First-principles data

formula & method & result \\
\hline
Fm-3m Pt(100) on P63/mmc MnAs(10-10) & r²SCAN+rVV10 & separation work 3.36 J/m^2; shortest distance across the interface 2.38 Å; ΔΦ (Pt relative to MnAs) 0.903 eV \\
tetragonal AgGaS2(101) on top of cubic SrZrO3(100) & r²SCAN+rVV10 & separation work 1.20 J/m^2; shortest distance across the interface 1.86 Å; dipole potential step across the interface 2.30 eV \\
rhombohedral KYS2(0001) on top of rhombohedral RbTmS2(0001), coincidence cell 3 & r²SCAN+rVV10 & separation work 1.35 J/m^2; shortest distance across the interface 3.21 Å; dipole potential step across the interface 0.302 eV \\
Fm-3m Xe(110) on F-43m AlSb(110) & r²SCAN+rVV10 & separation work 0.193 J/m^2; shortest distance across the interface 3.63 Å; dipole potential step across the interface -0.490 eV \\